Calculations on adsorbed HI on bare Mo(110) (undissociated, 0.89 molecules/nm²) with r2SCAN+rVV10 (remark: at best metastable, as a reacted form is lower in r2SCAN+rVV10) yield a shortest bond from adsorbate I to surface Mo of 2.80 Å and a largest change in I-H bond length on adsorption of 0.093 Å.

Calculations on SiCl3I surface species on a Mo3Si(110) slab with silicon termination with rev-vdW-DF2 (remark: an adsorbed state has a lower form, perhaps behind a barrier) yield a shortest bond from adsorbate I to surface Mo of 2.94 Å, a longest Cl-Si bond length within the adsorbate of 2.05 Å and a Si-I bond length within the adsorbate of 2.50 Å.